Calculated properties

Formula & Symmetry & Case & Theory & Remark & Result \\
\hline
orthorhombic Ag₂HfRb₂Se₄ & #21 & - & r²SCAN+rVV10 & - & average volume per atom 29.4 Å³/atom \\
orthorhombic Pd₂Te & #62 & B at an interstitial site & DFT (r2SCAN) & - & binding energy of a single interstitial B atom -0.96 eV; V(host + one B atom) − V(host) 10.9 Å^3; change in the cell's net magnetic moment due to a single boron interstitial 0.00 μ_B \\
Zr35Ti36OsAl36 & R-3m & no spin & DFT (r2SCAN) & - & computed energy gap 0.00 eV \\
orthorhombic ordered MgSe₀.₈S₀.₂ & #36 & (110) face & DFT (r2SCAN) & - & E_surf 0.53 J m⁻² \\
monoclinic GeN₂Sr & #14 & - & r²SCAN+rVV10 & - & modulus of elasticity in shear 34 GPa; elastic modulus (E) 92 GPa \\
monoclinic Bi₂₄Sb₇Se₄₈Tc & #8 & - & r²SCAN+rVV10 & - & density 6.95 g/cm³; energy relative to competing phases 53 meV/atom; atomisation energy per atom 3.07 eV atom⁻¹; DOS at EF 0.00 per eV per atom \\
hexagonal B₂LuRu₃ & #191 & - & DFT (r2SCAN) & - & density 10.77 g/cm³; energy relative to competing phases 35 meV/atom; atomisation energy per atom 6.44 eV atom⁻¹; DOS at EF 0.59 per eV per atom \\
NaTbZnSe3 & Cmcm & - & r²SCAN+rVV10 & - & bulk modulus B 33 GPa \\
cubic BN₃Zr₄ & #221 & spin-restricted & DFT (r2SCAN) & - & density 6.87 g/cm³; atomisation energy per atom 7.08 eV atom⁻¹; DOS at EF 0.297 per eV per atom \\
tetragonal Bi₄Gd₂Zn & #115 & - & r²SCAN+rVV10 & with most of the surface rearranged & equilibrium crystal shape (ECS) elongation 1.07; ECS flatness 1; average surface energy γ_avg of the Wulff particle 0.793 J m⁻²; formation energy at a particle size of 5 nm -0.425 eV atom⁻¹; sphericity of the equilibrium crystal shape 0.95 \\
monoclinic Hg₃Se₄Tl₂ & #15 & - & r²SCAN+rVV10 & - & density 8.76 g/cm³; energy relative to competing phases -24 meV/atom; atomisation energy per atom 2.29 eV atom⁻¹ \\
triclinic Au₈Br₇Cs₈CuI₁₆ & #1 & - & r²SCAN+rVV10 & - & average volume per atom 38.2 Å³/atom \\